Computed values

## CuNi4Pt4 [I4/mmm, no. 139]
r2SCAN meta-GGA results
size of the Cu NMR quadrupolar coupling CQ: 8.45 MHz
max. NQR freq. (Cu): 4.22 MHz

## Cl7CuRb2 [I4/mmm, no. 139]
r2SCAN+rVV10 results
size of the Cu NMR quadrupolar coupling CQ: 60.5 MHz
max. NQR freq. (Cu): 30.2 MHz

## KO3TeTl [P-3, no. 147]
r2SCAN meta-GGA results
size of the O NMR quadrupolar coupling CQ: 6.31 MHz
max. NQR freq. (O): 1.89 MHz

## B2CFe2Y2 [C2/m, no. 12]
r2SCAN meta-GGA results
size of the B NMR quadrupolar coupling CQ: 1.09 MHz
max. NQR freq. (B): 0.624 MHz
EFG Vzz (C): -2.17 ×10²¹ V/m²
(Vxx − Vyy)/Vzz at the C site: 0.45

## F5SbV [C2/c, no. 15]
r2SCAN+U results
size of the Sb NMR quadrupolar coupling CQ: 304 MHz
max. NQR freq. (Sb): 83.9 MHz

## Ca2Pd2Au [C2/c]
r2SCAN meta-GGA results
size of the Pd NMR quadrupolar coupling CQ: 204 MHz
max. NQR freq. (Pd): 57.6 MHz

## CeCuNaTe3 [Cmcm, no. 63]
r2SCAN+rVV10 results
size of the Cu NMR quadrupolar coupling CQ: 1.64 MHz
max. NQR freq. (Cu): 0.857 MHz

## Si3Ti4V [I4/mcm, no. 140]
r2SCAN meta-GGA results
size of the V NMR quadrupolar coupling CQ: 4.34 MHz
max. NQR freq. (V): 0.931 MHz

## CeCo2Ge2 [I4/mmm, no. 139]
r2SCAN meta-GGA results
size of the Ge NMR quadrupolar coupling CQ: 43.3 MHz
max. NQR freq. (Ge): 7.21 MHz

## CaPSbSrZn [Cmc2_1, no. 36]
r2SCAN+rVV10 results
size of the Ca NMR quadrupolar coupling CQ: 3.08 MHz
max. NQR freq. (Ca): 0.659 MHz
EFG Vzz (Zn): 12.4 ×10²¹ V/m²
(Vxx − Vyy)/Vzz at the Zn site: 0.28
size of the Zn NMR quadrupolar coupling CQ: 36.6 MHz
max. NQR freq. (Zn): 10.8 MHz

## LaIrGa2Al4 [P4/mmm]
r2SCAN meta-GGA results
size of the Ga NMR quadrupolar coupling CQ: 3.90 MHz
max. NQR freq. (Ga): 1.95 MHz
EFG Vzz (Al): 2.73 ×10²¹ V/m²
(Vxx − Vyy)/Vzz at the Al site: 0.44
size of the Al NMR quadrupolar coupling CQ: 9.68 MHz
max. NQR freq. (Al): 2.81 MHz

## La2Rh4ZnP3 [P-4m2]
r2SCAN meta-GGA results
size of the Zn NMR quadrupolar coupling CQ: 3.99 MHz
max. NQR freq. (Zn): 1.20 MHz

## HfNbPdZr [P4mm, no. 99]
r2SCAN meta-GGA results
size of the Zr NMR quadrupolar coupling CQ: 9.76 MHz
max. NQR freq. (Zr): 2.93 MHz
EFG Vzz (Nb): 9.94 ×10²¹ V/m²
(Vxx − Vyy)/Vzz at the Nb site: 0.00
size of the Nb NMR quadrupolar coupling CQ: 76.9 MHz
max. NQR freq. (Nb): 12.8 MHz

## MnHfN2 [I41/amd]
r2SCAN meta-GGA results
size of the Hf NMR quadrupolar coupling CQ: 502 MHz
max. NQR freq. (Hf): 108 MHz
EFG Vzz (N): 2.73 ×10²¹ V/m²
(Vxx − Vyy)/Vzz at the N site: 0.80
size of the N NMR quadrupolar coupling CQ: 1.35 MHz
max. NQR freq. (N): 1.28 MHz

## Ca4N8Ta3Ti [R-3m, no. 166]
r2SCAN meta-GGA results
size of the Ta NMR quadrupolar coupling CQ: 309 MHz
max. NQR freq. (Ta): 66.2 MHz

## Ba2Au3ZnGe4 [P-4m2]
r2SCAN meta-GGA results
size of the Zn NMR quadrupolar coupling CQ: 7.04 MHz
max. NQR freq. (Zn): 2.11 MHz